Calculated properties

Crystal; Case; Functional; Remark; Harmonic vibrational wavenumber ν̃ [1/cm]; Vibrational wavenumber in the harmonic approximation with hydrogen exchanged for deuterium [1/cm]
α-cristobalite SiO2(101) with 4.9 single silanols per nm²; band of the O-H stretch of weakly hydrogen-bonded OH bonded to Hf and Si (one mode per cell) at the reacting site after the step O-HfCl3* + H2Se → O-HfCl2(SeH)* + HCl (earlier: HfCl4 binds at O-H and loses Cl as HCl), 1.6 nm² cell; r²SCAN+rVV10; "such values missed their lab check in r2SCAN+rVV10; the product may have lower forms"; 3562; 2593